DFT results

compound & symmetry & case & observed & theory & result \\
\hline
PbNiCo$_{3}$O$_{8}$ & #12 & - & - & r²SCAN+U & formation energy per atom -1.1 eV per atom \\
KMnCl$_{3}$ & #62 & - & KMnCl3 (phase not stated): formation enthalpy -223.4 kcal/mol (298 K, solution calorimetry) & r²SCAN+U & formation energy per atom -1.9 eV per atom \\
Na2CuTaSe4 & I222 & - & - & HSE & formation energy per atom -0.9 eV per atom \\
K$_{2}$SnBr$_{6}$ & #14 & - & - & r²SCAN+rVV10 & net spin moment 0.0 μB per atom \\
PaCl$_{4}$F & #2 & - & - & r²SCAN+rVV10 & G 7 GPa; Young's modulus of elasticity 18 GPa \\
Sr2SnS4 & Ama2 & - & Sr2SnS4 (orthorhombic): density 3.66 g/cm³ (calculated from larger X-ray cell) & GGA-PBE & ρ$_{calc}$ 3.60 g/cm3; energy above the convex hull of competing phases 28 meV/atom; atomisation energy per atom 4.07 eV per atom \\
Ti$_{2}$NiAl$_{5}$Si$_{2}$ & #139 & NSP calculation & - & r²SCAN & compression modulus 129 GPa \\
Ruddlesden–Popper K$_{2}$La$_{2}$Ti$_{3}$O$_{10}$ & - & - & - & r²SCAN+rVV10 & G 61 GPa; Young's modulus of elasticity 157 GPa \\
Ti3Bi & Pm-3n & - & - & r²SCAN & maximum on-site magnetic moment 0.62 μ_B; saturation magnetisation μ_0M_s 0.41 T; absolute spin polarisation at the Fermi level 2 %; energy advantage of parallel spin alignment over the best alternative arrangement 19 meV per magnetic atom \\
Hf$_{6}$NiAl$_{2}$ & #189 & - & - & r²SCAN & formation energy per atom -0.4 eV per atom \\
KAlTiO$_{4}$ & #147 & - & - & HSE & calculated lowest direct bandgap 6.65 eV \\
Rh$_{2}$MnSb & #139 & - & - & r²SCAN & ρ$_{calc}$ 10.38 g/cm3; energy above the convex hull of competing phases 29 meV/atom; atomisation energy per atom 4.66 eV per atom; density of states at the Fermi energy 0.32 per eV per atom \\
KCaAs & F-43m & - & - & HSE & calculated bandgap 2.8 eV \\
Ruddlesden-Popper Ba$_{4}$Pb$_{3}$O$_{10}$ & - & - & - & r²SCAN & net spin moment 0.0 μB per atom \\
KSbO$_{2}$ & #15 & - & - & r²SCAN+rVV10 & net spin moment 0.0 μB per atom \\
AgMnCl$_{3}$ & #182 & - & - & HSE & calculated bandgap 3.8 eV \\